DFT results

vdW-DF3-opt1 predicts that tetragonal SrPb₂Bi intermetallic (space group P4/mmm, No. 123) (remark: doubtful) has a mean Fermi velocity of 6.206 10⁵ m/s.
GW (G0W0@r²SCAN) predicts that monoclinic AsF₄K (space group C2, No. 5) (+1.5% biaxial strain in (001), no Poisson relaxation) has a theoretical band gap of 8.46 eV.
PET-MAD-S 1.6 (machine-learned potential) gives cubic LuCu₄In intermetallic (space group F-43m, No. 216) ((001) biaxial strain, ε = +1.2%) an energy relative to the unstrained cell of 2.165 meV/atom and a mean in-plane stress, positive in tension of 1.976 GPa.
PET-OMat-S (machine-learned potential) predicts that trigonal C₃NbSiTa (space group P3m1, No. 156) has a bulk modulus of 187 GPa.
PET-OMat-S (machine-learned potential) gives WRu2In (space group P4/mmm) an energy of formation of 0.03 eV/atom.
SevenNet-l3i5 (machine-learned potential) gives Ti5In (space group P-62m) an elastic constant C44 of 18.21 GPa, a Poisson's ratio (Hill average) of 0.467, a longitudinal speed of sound in a polycrystal of 4.652 km/s, a transverse speed of sound in a polycrystal of 1.164 km/s and an elastic Debye temperature of 150.5 K.
LDA (VWN) gives trigonal scandium indium gallium nitride ScInGaN₃ (space group P3m1, No. 156) (remark: doubtful) a hole mass (harmonic mean over directions) of 0.665 m_e.
PET-OMat-S (machine-learned potential) gives orthorhombic aluminum selenide AlSe (space group Pnnm, No. 58) an energy of formation of -0.64 eV/atom.
AM05 gives tetragonal Ti₃MoCu₂ intermetallic (space group P4/mmm, No. 123) a theoretical band gap of 0.00 eV.
r²SCAN+rVV10 predicts that tetragonal hafnium tin selenide HfSnSe (space group P4/nmm, No. 129) has an energy of formation of -0.81 eV/atom.
r²SCANh predicts that hexagonal rubidium silver sulfide RbAgS (space group P-6m2, No. 187) has a theoretical band gap of 1.24 eV.
mBEEF gives MgRh2Al (space group P4/mmm) a volume of 13.7 Å³/atom.